The reaction ZnH* + F* → Zn vacancy + ZnHF(g) at a top Zn atom (originally bonded to 4 F and 1 O) on (10-10) surface of fluorinated wurtzite-type ZnO, 11.9 F atoms/nm² (1.34 nm² cell) was studied in rev-vdW-DF2//r2SCAN+rVV10 (remark: not checked against measurements; a state may be metastable; the surface is metastable, as it has a lower form), where its desorption energy of the etch product equals 1.52 eV. Within r2SCAN + T-matrix and Boltzmann transport, the C vacancy in diamond (carbon) (charge +2, no free-carrier scattering, 1e20 defects/cm³, 300 K, relaxation-time approximation) (remark: this method missed its lab check on dopants that give free carriers; a lower structure may have been missed; this charge state may not be the stable one) is found to have a phonon frequency (below which 50% of the heat is carried) of 5.4 THz and a phonon mean free path (below which 50% of the heat is carried) of 1400 nm. A N–Si defect pair (N_O–Si_Zr) in monoclinic zirconia (P21/c) (charge -1, on the O site with 4 Zr at 2.15 to 2.27 Å, atom: Zr with 6 O at 2.09 to 2.24 Å and 1 N at 2.28 Å, 2.3 Å from the defect) was studied in HSE06 ΔSCF on r2SCAN geometries (remark: such values missed their lab check, which had only other elements), where its core-level Zr 3d binding-energy shift (relative to the perfect crystal) equals -0.46 eV. The reaction Cl* + H* → HCl(g) (recombinative desorption) at the two atoms of one dimer (Si-Cl and Si-H) on H-covered silicon (001) surface with 2×1 periodicity, apart from the reaction site, containing one subsurface Sb atom just under the reaction site (2.36 nm² cell) was studied in RPBE//r2SCAN+rVV10 (remark: not checked against measurements), where its reaction energy (to the separated products) equals 1.58 eV, its reaction energy (to the adsorbed products, before desorption) equals 1.72 eV and its desorption energy of the gaseous product equals -0.14 eV. The reaction N-H* + Hf(OiPr)4 → N-Hf(OiPr)3* + iPrOH (Hf(OiPr)4 = tetraisopropoxohafnium) on a-Si3N4 with 4.3 NH2/nm² and 4.3 NH/nm² (2.33 nm² cell, gas at 10 Pa) was studied in transition-state theory on optB88-vdW//r2SCAN+rVV10 (remark: r2SCAN+rVV10 missed its lab check on sticking probabilities; its edge-sharing tetrahedra may be unusually reactive; one patch of a glass that a learned potential made; the slab has a lower form), where its log10 of the net rate per site in s⁻¹, ignoring competing reactions (150 °C) equals 3.1, its log10 of the net rate per site in s⁻¹, ignoring competing reactions (250 °C) equals 4.0, its log10 of the net rate per site in s⁻¹, ignoring competing reactions (350 °C) equals 3.8 and its log10 of the net rate per site in s⁻¹, ignoring competing reactions (450 °C) equals 2.8. An inhibitor layer of pivalic acid (bound by tBuCOOH → C5H9O2* + ½ H2) on Ru (0001), bare (1.57 nm² cell, 0.6 molecules per nm²) was studied in r2SCAN+rVV10, where its mean length of the O-Ru bonds to the surface equals 2.08 Å, its mean Bader charge of a molecule's largest adsorbed fragment equals -0.58 e and its change in the cell's dipole moment from the uninhibited surface (positive if its positive end points outward) equals 0.39 e Å. Within ωB97M-V/SMD//B3LYP-D4, aqueous-phase Ti–O bond scission in the TiO2 cluster model Ti(OH)3-OTi(OH)3 by HO2⁻ without O–O cleavage in the anion (3 further explicit waters, etchant at 1 mol/L, a path on which the metal first binds the new group) (remark: this method missed its lab check; the metal has fewer neighbors than in many solids, so may react far more easily than its film; the metal may hold too few waters; ωB97M-V's barriers on metals are below measured ones; forms with a further bridge, which can be much lower, were left out) is found to have a gas-phase electronic part of the Gibbs energy barrier at 25 °C of 48.8 kJ/mol, a continuum solvation part of the Gibbs energy barrier at 25 °C of -1.9 kJ/mol, a zero-point part of the Gibbs energy barrier at 25 °C of -2.2 kJ/mol, a thermal enthalpy part of the Gibbs energy barrier at 25 °C of -1.0 kJ/mol and an entropic (-TΔS) part of the Gibbs energy barrier at 25 °C of 2.5 kJ/mol. Within r2SCAN+rVV10, layered hexagonal phase of GaN containing lithium at 2.08% and zirconium at 4.17% of the cation sites, constrained to stay flat (stress-free, one quasi-random Ga45Zr2LiN48 cell) is found to have an effective coordination number of N of 3.6 and a mean bond length of N of 1.948 Å. Within r²SCAN, a Zn atom (neighbours O at 1.96, 1.96 and 2.08 Å; nearest metal Zn at 2.89 Å; 1.95 Å from the defect) at an O vacancy holding one H (charge 0; as H on metal; the missing O was bonded to 1 Ga and 2 Zn; nearest metals Ga at 1.8 Å, Zn at 1.9 Å, Zn at 2.1 Å, Zn at 2.8 Å and Zn at 3.8 Å) in underdense amorphous InGaZnO4 of density 5.24 g/cm³ (remark: a learned potential made the glass; it may ionize in a larger cell; this form is never the stable one in HSE06) is found to have a net s spin on the atom (in its PAW sphere) of 0.056 electrons, a net p spin on the atom (in its PAW sphere) of 0.041 electrons and a net d spin on the atom (in its PAW sphere) of 0.005 electrons. A C atom (bonded to 1 H at 1.10 Å and 3 Si at 1.92 to 2.15 Å; 2.2 Å from the defect's centre; 0.9 Å into the amorphous SiO2 from the interface at the Si face (0001) of 4H-SiC) at an O vacancy (charge +2; 2.0 Å into the amorphous SiO2 from the interface at the Si face (0001) of 4H-SiC) in a stack of nitrided SiO2 on the (0001) and (000-1) faces of 4H-SiC was studied in r2SCAN ΔSCF on HSE06 geometries (remark: atoms' shifts narrowly missed their lab check; one small model of the interface; atoms move off their sites; includes this model's interface dipole), where its core-level C 1s binding-energy shift (relative to the mean line inside the 4H-SiC without the defect) equals 1.38 eV. Within HSE06 on r2SCAN geometries, an O atom (bonded to 1 In and 3 Zn; 3.55 Å from the defect) at an O vacancy holding two H (charge +2; as one H on metal and a hydroxyl; the missing O was bonded to 1 In and 3 Zn; nearest metals Zn at 1.9 Å, Zn at 2.2 Å, In at 2.3 Å, Zn at 2.8 Å and Zn at 3.1 Å) in amorphous In-Zn oxide (In:Zn = 1:5) (remark: such values missed their lab check; a learned potential made the glass; the sign means little, as η is near 1) is found to have a quadrupole coupling C_Q of ¹⁷O of 2.83 MHz. Within r2SCAN+rVV10, a free-standing Hf0.5Zr0.5O2 slab (parent phase: polar orthorhombic Pca21, orientation: (011), cation layers: 8) (polar axis c, Hf and Zr in alternate planes, with 1 × (3 O replaced by 2 N) on each face per 37 Å² cell) (remark: not checked against measurements) is found to have a mean bond length of O bound to 2 cations (at the polarization's negative face) of 2.04 Å, a mean Bader charge of O bound to 2 cations (at the polarization's negative face) of -1.33 e, a mean bond length of O bound to 3 cations (at the polarization's negative face) of 2.12 Å and a mean Bader charge of O bound to 3 cations (at the polarization's negative face) of -1.32 e. gaseous PbOCl2 (name: dichlorooxolead) was studied in B2GP-PLYP-D3(BJ)//ωB97X-D3(BJ) (remark: not checked against measurements; not a one-electron transition, so may not be a spectrum's first strong band), where its anion vertical detachment energy equals 4.81 eV. Within optB88-vdW//rev-vdW-DF2, the reaction Al(CH3)(Cp)* → Al(CH3)* + (Cp)* on Al-terminated Al3Ti(110) (remark: this method puts whole depositions too far uphill) is found to have a reaction energy (each species adsorbed separately) of -0.06 eV. Within r²SCAN, Si-doped t-Hf0.5Zr0.5O2 (P42/nmc, 6.25% Si on cation sites) (clamped to the polar phase's (111) plane at +3% biaxial strain, in its own lowest orientation, one quasi-random Hf15Zr15Si2O64 cell) (remark: not checked against measurements; the tetragonal cell is distorted, and is tetragonal only on average) is found to have a shortest edge of the pseudocubic cell of 5.082 Å, a middle edge of the pseudocubic cell of 5.168 Å and a longest edge of the pseudocubic cell of 5.257 Å. layered hexagonal (held flat) Al0.67Sc0.33N with La on 8.33% of the cation sites (clamped to the wurtzite phase's (0001) plane at +1% biaxial strain, one quasi-random Al28Sc16La4N48 cell) was studied in r2SCAN+rVV10 (remark: not checked against measurements), where its lattice constant a equals 3.363 Å and its lattice constant c equals 4.638 Å. Within r²SCAN, P trapped at a vacancy of Si in TiSi2 (Fddd) (P next to 5 Ti and 9 Si) is found to have a shortest P-Ti distance of 2.50 Å, a shortest P-Si distance of 2.54 Å and a distance of P from the nearest ideal Si site (a vacated one) of 0.03 Å. the aqueous cleavage of the Al-O bond of [Al(OH)3-OSi(OH)3]⁻ (a cluster model of a silicate of Al) by H3PO4 (3 further explicit waters, etchant at 1 mol/L, a path on which the metal first binds the new group) was studied in PBE0-D3(BJ)/SMD//B3LYP-D4 (remark: this method missed its lab check; includes the metal's uptake of water; the metal may hold too few waters; forms with a further bridge, which can be much lower, were left out), where its Gibbs energy of the reactant complex relative to the separated reactants (25 °C) equals -20.7 kJ/mol, its Gibbs energy of the first transition state relative to the separated reactants (Al-O forms, 25 °C) equals 4.6 kJ/mol, its Gibbs energy of the first intermediate relative to the separated reactants (with the bond whole and a new group other than water on the metal, 25 °C) equals -56.1 kJ/mol, its Gibbs energy of the second transition state relative to the separated reactants (2 H transfers, 25 °C) equals -9.1 kJ/mol, its Gibbs energy of the second intermediate relative to the separated reactants (with the bond whole and a new group other than water on the metal, 25 °C) equals -15.9 kJ/mol and its Gibbs energy of the third transition state relative to the separated reactants (Al-O breaks, 25 °C) equals -7.8 kJ/mol. Within scalar-relativistic r2SCAN, a pair of neutral Ca and Os atoms in vacuum (lowest electronic state found, positive if the Os end is positive) is found to have a dipole moment (2.2 Å apart) of -6.51 D. hexagonal Lu6MoSb2 (P-62m) (r2SCAN structure) was studied in PBEsol (remark: without dispersion, so weakly bound layers or chains may lie too far apart), where its product ρλ of resistivity and mean free path (constant mean free path, along a) equals 61.1 ×10⁻¹⁶ Ω m², its product ρλ of resistivity and mean free path (constant mean free path, along c) equals 141 ×10⁻¹⁶ Ω m² and its product ρλ of resistivity and mean free path (constant mean free path, from the conductivity's mean over directions) equals 75.3 ×10⁻¹⁶ Ω m². Within HSE06 on r2SCAN geometries, a Zn atom (neighbours O at 1.93, 1.93 and 1.99 Å; nearest metal Zn at 2.53 Å; 2.21 Å from the defect) at an O vacancy (charge +1; the missing O was bonded to 5 Zn; nearest metals Zn at 2.2 Å, Zn at 2.2 Å, Zn at 2.3 Å, Zn at 2.4 Å and Zn at 2.7 Å) in amorphous ternary oxide containing gallium and zinc in a mole ratio of 1 to 5 (remark: a learned potential made the glass; it may ionize in a larger cell; this form is never the stable one in HSE06) is found to have a net s spin on the atom (in its PAW sphere) of 0.033 electrons, a net p spin on the atom (in its PAW sphere) of 0.038 electrons and a net d spin on the atom (in its PAW sphere) of 0.017 electrons. the H2O* + Cl* -> HCl* + OH* step on the Al-terminated θ-CuAl2(001) slab was studied in harmonic transition-state theory on RPBE//rev-vdW-DF2, where its log10 of the backward rate constant in s⁻¹ (300 °C, per site at unit coverages) equals 9.4. Within LAK on r2SCAN geometries, an In atom (bonded to 5 O; 3.87 Å from the defect) at interstitial H (charge -1; as H on metal; nearest metals Zn at 1.6 Å, In at 1.8 Å, In at 3.0 Å, Ga at 3.2 Å and In at 3.2 Å) in amorphous In-Ga-Zn oxide (In:Ga:Zn = 4:1:1) (remark: such values missed their lab check, which had only other elements; a learned potential made the glass; usually not the lowest form at this charge) is found to have a quadrupole coupling C_Q of ¹¹⁵In of -207 MHz. A H interstitial (H_i) in zinc blende aluminum arsenide (charge -1, C2v symmetry, atom: the defect's H, with 2 Al as neighbours) was studied in r²SCAN (remark: the cell may be too small), where its single-atom (Einstein) wavenumber (stiffest axis, with all other atoms held) equals 1126 cm-1, its single-atom (Einstein) wavenumber (middle axis, with all other atoms held) equals 1020 cm-1 and its single-atom (Einstein) wavenumber (softest axis, with all other atoms held) equals 795 cm-1. Within HSE06 on r2SCAN+rVV10 geometries, Sc dopant on the Al sublattice at the (10-10)-plane 180° domain wall in wurtzite AlN (the zigzag inversion boundary IDB*, charge 0, one defect per 185 Å² of wall) (remark: not checked against measurements) is found to have a binding energy to the wall (positive if they attract) of 0.090 eV and a size of its energy difference between the two domains of 0.000 eV. Within HSE06+rVV10 on r2SCAN+rVV10 geometries, one Au atom on free-standing monolayer 1H-MoS2 with one S vacancy in the upper face (where it lands from above, in a periodic sheet of 80 atoms) is found to have a highest filled level relative to the vacuum (on the atom's side) of -5.35 eV and a lowest empty level relative to the vacuum (on the atom's side) of -4.55 eV. Within B3LYP-D4/C-PCM, the aqueous cleavage of the Ge-O bond of Ge(GeH3)3-OH (a cluster model of germanium) by HF2⁻ (3 further explicit waters, etchant at 1 mol/L, associative path) (remark: this method missed its lab check) is found to have a Gibbs energy rise at 25 °C (between the two points that set ωB97M-V's barrier) of 56.3 kJ/mol. the surface step CH3CHCH* + O* → CH3CHC* + OH* on the (0001) face of cobalt was studied in optB88-vdW//rev-vdW-DF2 (remark: the same calculation in rev-vdW-DF2 missed its lab check), where its activation barrier from the separately adsorbed reactants equals 1.04 eV. Within RPBE//r2SCAN+rVV10, the reaction Zr* + 4 F* + 3 SiBr4(g) → Zr vacancy + ZrFBr3(g) + 3 SiFBr3(g) at a top Zr atom (originally bonded to 6 F) on (-111) face of β-ZrF4 (1.80 nm² cell) (remark: r2SCAN+rVV10 missed its lab check on which materials etch) is found to have an overall reaction energy per atom removed of -0.14 eV. Within PBE0-D3(BJ)/SMD//B3LYP-D4 with no outer waters, the aqueous conversion of [ScCl2(H2O)5]⁺ (pentagonal bipyramidal, singlet) to [ScCl2(H2O)4]⁺ (octahedral, singlet) (balanced by liquid water) (remark: not checked against measurements) is found to have a standard Gibbs energy change at 25 °C of -21.6 kJ/mol. the gas-phase dissociative electron attachment e⁻ + SiCl(OMe) → SiCl⁻ + OCH3 was studied in ωB97M-V//ωB97X-D3(BJ) (remark: not checked against measurements), where its thermochemical threshold energy at 0 K equals 3.71 eV. Within r²SCAN, an O atom (bonded to 3 Ga; 3.42 Å from the defect) at interstitial H (charge -1; as a hydroxyl; nearest metals Ga at 2.6 Å, Ga at 2.6 Å, Ga at 2.7 Å, Ga at 2.8 Å and Ga at 2.8 Å) in amorphous ternary oxide containing indium and gallium in a mole ratio of 1 to 5 (remark: not checked against measurements; a learned potential made the glass; metals trap two of the electrons, and in HSE06 such forms are almost never as stable as charge +1; includes a lasting rearrangement of the glass; without the cell's charged background, about 0.2 eV higher per unit of positive charge; with the core hole its sign may differ) is found to have an initial-state O 1s binding-energy shift (relative to its element's mean in the defect-free film) of -0.24 eV and an initial-state O 1s binding-energy shift (relative to the same atom without the defect) of -0.07 eV.